Calculated properties

HgCoPuO6 in P-31c; r2SCAN+U shifted to the HSE06 gap; real part of the refractive index at 589 nm with the electric field perpendicular to c: 3.00; refractive index at 589 nm for light polarized along c: 2.71
monoclinic MnMgNa₂O₄ in No. 10; r2SCAN+U shifted to the HSE06 gap; principal index of refraction at λ = 589 nm with vibration direction 39° from c: 1.94; refractive index along the b axis at 589 nm: 2.14; real part of the refractive index at 589 nm with the electric field 21° off the a axis: 2.18
orthorhombic Al₂K₃Sb₃ in No. 63; r2SCAN+rVV10 shifted to the HSE06 gap; refractive index along the a axis at 589 nm: 3.57; refractive index along the b axis at 589 nm: 2.96; refractive index at 589 nm for light polarized along c: 3.48
FePaV2O8 in Cm; r2SCAN+U shifted to the HSE06 gap; refractive index along the b axis at 589 nm: 2.22; real part of the refractive index at 589 nm with the electric field 12° off the a axis: 2.22; principal index of refraction at λ = 589 nm with vibration direction 14° from c: 2.43
tetragonal FeRb₂IF₆ in No. 139; r2SCAN+U shifted to the HSE06 gap; real part of the refractive index at 589 nm with the electric field perpendicular to c: 1.55; refractive index at 589 nm for light polarized along c: 1.71
Tl2FeVF6 in I4/mmm; r2SCAN+U shifted to the HSE06 gap; real part of the refractive index at 589 nm with the electric field perpendicular to c: 1.84; refractive index at 589 nm for light polarized along c: 1.88
Na3LiPa2Te6 in C2/m; r2SCAN+rVV10 shifted to the HSE06 gap; index of refraction at 589 nm for light polarized perpendicular to the ab-plane: 2.50; refractive index along the b axis at 589 nm: 2.68; refractive index along the a axis at 589 nm: 2.69
monoclinic Ag₂CrO₆P in No. 12; r2SCAN+U shifted to the HSE06 gap; refractive index along the b axis at 589 nm: 2.33; principal index of refraction at λ = 589 nm with vibration direction 17° from c: 2.40; real part of the refractive index at 589 nm with the electric field 15° off the a axis: 3.14
trigonal Sr₂SF₂ in No. 164; r2SCAN shifted to the HSE06 gap; real part of the refractive index at 589 nm with the electric field perpendicular to c: 1.80; refractive index at 589 nm for light polarized along c: 1.81
CaTcCl6 in C2/m; r2SCAN+rVV10 shifted to the HSE06 gap; refractive index n at 589 nm for polarisation normal to (100): 1.90; refractive index along the b axis at 589 nm: 1.90; refractive index at 589 nm for light polarized along c: 1.97
LiPaMoO4 in C2/m; r2SCAN+U shifted to the HSE06 gap; refractive index (589 nm, nearly ⊥ ab plane): 2.42; real part of the refractive index at 589 nm with the electric field 5° off the a axis: 2.86; refractive index along the b axis at 589 nm: 2.94
monoclinic Bi₂TbNa₃S₆ in No. 12; r2SCAN shifted to the HSE06 gap; index of refraction at 589 nm for light polarized perpendicular to the ab-plane: 2.67; refractive index along the a axis at 589 nm: 2.95; refractive index along the b axis at 589 nm: 2.96
trigonal TlYS₂O₈ in No. 164; r2SCAN shifted to the HSE06 gap with spin–orbit coupling; real part of the refractive index at 589 nm with the electric field perpendicular to c: 1.64; refractive index at 589 nm for light polarized along c: 1.66
triclinic La₃SbO₇ in No. 2; r2SCAN shifted to the HSE06 gap; refractive index for 589 nm light polarised at an angle of 26° to the b-axis: 2.00; real part of the refractive index at 589 nm with the electric field 15° off the a axis: 2.01; principal index of refraction at λ = 589 nm with vibration direction 16° from c: 2.01
monoclinic Bi₃AgSe₅ in No. 12; r2SCAN shifted to the HSE06 gap with spin–orbit coupling; principal index of refraction at λ = 589 nm with vibration direction 22° from c: 4.54; refractive index along the b axis at 589 nm: 5.02; real part of the refractive index at 589 nm with the electric field 17° off the a axis: 5.22
monoclinic Ba₂CsBr₅ in No. 14; r2SCAN+rVV10 shifted to the HSE06 gap; refractive index (589 nm, nearly ⊥ ab plane): 1.83; refractive index along the b axis at 589 nm: 1.83; real part of the refractive index at 589 nm with the electric field 9° off the a axis: 1.84